Simulation summary

We ran r2SCAN on HSE06 geometries on a defect pair of a hydrogen interstitial defect and a substitutional silicon impurity at the boron site in h-BN (space group P63/mmc) (at the measured lattice, charge +1, spin 1/2, about Cs symmetry, nucleus: Si with 3 N at 1.69 to 1.80 Å, part of the defect and with the most spin) (remark: this charge is never the stable one) and found that its Voronoi spin population of the atom is 0.579 electrons.
When Be on Ga's site next to Zn on Ga's site in wurtzite GaN (space group P63mc) (in its lowest form at each charge) is calculated with hybrid DFT (HSE06) (remark: not checked against measurements), the lowest principal value of the force dipole tensor at defect charge q = -1, Fermi level at the top of the valence band (positive when it dilates the crystal) is -8.0 eV, the elastic dipole P_mid (intermediate eigenvalue, positive for outward expansion of the crystal), charge -1, EF = VBM is -5.2 eV and the largest elastic dipole eigenvalue at charge -1, Fermi energy at the valence-band maximum (positive if the lattice expands) is -2.7 eV.